Task: estimate the rev-vdW-DF2 result for NiCl<sub>2</sub>(ads) → NiCl(ads) + Cl(ads) over Cl-precovered (7.5 per nm²) Al/Ni-terminated NiAl(110) (slab area 0.94 × 10⁻¹⁴ cm² per cell) (remark: this method puts whole depositions too far uphill; an adsorbed state may be short-lived).
Answer: reaction energy for separately adsorbed reactants and products -0.67 eV

Q: What does HSE06-D3(BJ)//r2SCAN+rVV10 give for the reaction F* + H* → HF(g) (recombinative desorption) at two neighbouring top atoms (Si-F and Si-H) on otherwise H-passivated 4H-SiC (0001) surface (simulation box cross-sectional area: 0.98 nm2) (remark: not checked against measurements)?
A: The reaction energy to the separated products is 4.54 eV.

Q: What does rev-vdW-DF2//r2SCAN+rVV10 give for the ligand transfer O* + NbF5 → O-NbF4* + F*, which hands F to a top In atom (originally bonded to 5 O) on clean In<sub>2</sub>O<sub>3</sub>(111) surface of the bixbyite phase (periodic surface cell, 1.78 nm² in area) (remark: not checked against measurements; a halogen has also taken the site of a surface O; includes a rearrangement of the surface)?
A: The ΔE<sub>rxn</sub> (separated reactants → product) is -1.55 eV.

Task: estimate the optB88-vdW//rev-vdW-DF2 result for the reaction SiH3CH3* → SiH2CH3* + H* on Si-terminated IrSi(011) (axes b < a < c) precovered with 8.9 CH3 per nm² (slab area 1.57 × 10⁻¹⁴ cm² per cell) (remark: not checked against measurements; the layer rearranges into a lower form than its reference; the layer has a lower arrangement that the search missed).
Answer: reaction energy for separately adsorbed reactants and products -0.57 eV

Task: estimate the rev-vdW-DF2 result for the splitting of surface-bound CH<sub>2</sub>N into adsorbed HCN and one hydrogen adatom on the silicon-terminated (110) face of Mo<sub>3</sub>Si precovered with 11.8 nitrogen atoms per square nanometer (slab area 1.35 × 10⁻¹⁴ cm² per cell) (remark: not checked against measurements; the surface itself rearranges; the layer rearranges into a higher form than its reference, and a lower one may exist; the layer has a lower arrangement that the search missed; may include a further rebuilding of the surface).
Answer: reaction energy for separately adsorbed reactants and products -0.17 eV

Task: estimate the optB88-vdW//rev-vdW-DF2 result for N<sub>2</sub>H<sub>4</sub>* → 2 NH<sub>2</sub>* on PF<sub>3</sub>-precovered Rh(111) (3.0 PF<sub>3</sub>/nm²) (slab area 1.01 × 10⁻¹⁴ cm² per cell) (remark: not checked against measurements).
Answer: reaction energy for separately adsorbed reactants and products -1.18 eV

Q: What does r2SCAN+rVV10//rev-vdW-DF2 give for the elementary step Al(CH<sub>3</sub>)<sub>2</sub>I* → Al(CH<sub>3</sub>)<sub>2</sub>* + I* on D0₂₃-type ZrAl<sub>3</sub>(110) with Al termination (remark: this method puts whole depositions too far uphill)?
A: The reaction energy for separately adsorbed reactants and products is -0.24 eV.

Q: What does rev-vdW-DF2 give for the reaction CH3CHCH* → CH2CHCH* + H* on Al/Cu-terminated η2-CuAl(001) (axes b < c < a) (remark: not checked against measurements)?
A: The reaction energy for separately adsorbed reactants and products is -0.04 eV.